Simulation summary

CsPSO2 (Immm, orthorhombic); r2SCAN+D3(BJ) (remark: doubtful: it includes the strain energy of another functional's geometry); excess enthalpy over a mechanical mixture of Immm CsPS3 and Immm CsPO3: 83.42 meV per atom